RhCo4Ni (P3m1), uniaxial strain ε = +1.5% along [1-100]; BLYP; net spin moment 1.29 Bohr magnetons per atom
ScCuMn3O8 (P63mc); PBE+U; net spin moment 0.69 Bohr magnetons per atom
Pb2FeNbO6 (Pmm2), FM; DFT-PBEsol; net spin moment 0.32 Bohr magnetons per atom
KAgV3O7 (Fmmm); PBE+U; net spin moment 0.25 Bohr magnetons per atom
BiVAs2Br2 (Pmm2); PBE+D3(BJ); net spin moment 0.00 Bohr magnetons per atom
MgY2CrO6 (P21/c); DFT-r2SCAN; net spin moment 0.20 Bohr magnetons per atom
Ru2FeV (Fm-3m); DFT-PBEsol; net spin moment 1.04 Bohr magnetons per atom
olivine FePO4 (Pnma); DFT-r2SCAN (remark: not the ground state); net spin moment 0.83 Bohr magnetons per atom